First-principles data

r²SCAN predicts that a Ni$_{7}$Pd(11-20) slab (R-3m) (5.0 Å film) has a surface formation energy of 2.22 J/m2.